Task: estimate the r2SCAN+rVV10 result for Mg4ON2 (Fd-3m, no. 227).
Answer: density 2.76 g/cm³, energy above competing phases 115 meV/atom and cohesive energy 4.25 eV/atom

Task: estimate the optB86b-vdW result for GaOCl (Pca21).
Answer: density 3.35 g/cm³ and energy above competing phases 1 meV/atom

Task: estimate the DFT (r2SCAN) result for SnSi23O48 (Cmmm, no. 65).
Answer: density 4.44 g/cm³, energy above competing phases 165 meV/atom and cohesive energy 6.24 eV/atom

Task: estimate the r2SCAN+rVV10 result for PbTiI6 (C2/c).
Answer: density 5.43 g/cm³, energy above competing phases 48 meV/atom and cohesive energy 2.85 eV/atom

Q: What does DFT (r2SCAN) give for NaLiTa7C6N2 (P3m1, no. 156)?
A: The density is 11.35 g/cm³, the energy above competing phases is 30 meV/atom, the cohesive energy is 7.41 eV/atom and the states at Fermi level is 0.25 per eV per atom.

Q: What does DFT (r2SCAN) give for Nb5Ge3 (P63/mcm)?
A: The density is 8.37 g/cm³, the energy above competing phases is 78 meV/atom, the cohesive energy is 5.95 eV/atom and the states at Fermi level is 0.54 per eV per atom.
In the lab, Nb5Ge3 (W5Si3 type, I4/mcm) shows a density of 8.55 g/cm³ (X-ray density).

Q: What does DFT (r2SCAN) give for Ta2B2Bi (Pmmn, no. 59)?
A: The density is 12.69 g/cm³, the energy above competing phases is 220 meV/atom, the cohesive energy is 6.60 eV/atom and the states at Fermi level is 0.36 per eV per atom.

Task: estimate the DFT (r2SCAN) result for Mn2FeRh4Sb (Pmmn, no. 59).
Answer: density 9.91 g/cm³, cohesive energy 4.84 eV/atom and states at Fermi level 0.352 per eV per atom

Q: What does DFT (r2SCAN) give for MoP2 (Pm, no. 6)?
A: The density is 5.17 g/cm³, the energy above competing phases is 168 meV/atom, the cohesive energy is 4.52 eV/atom and the states at Fermi level is 0.21 per eV per atom.

Task: estimate the DFT (r2SCAN) result for Mg22Ti6O27 (P2/m, no. 10).
Answer: density 3.97 g/cm³, energy above competing phases 47 meV/atom and cohesive energy 5.44 eV/atom

Q: What does r2SCAN+rVV10 give for Ti2WO7 (P21/m, no. 11)?
A: The density is 5.57 g/cm³, the energy above competing phases is 50 meV/atom and the cohesive energy is 6.73 eV/atom.

Task: estimate the DFT (r2SCAN) result for WFeAl2Si2 (F222, no. 22).
Answer: density 7.43 g/cm³, energy above competing phases 123 meV/atom and cohesive energy 5.02 eV/atom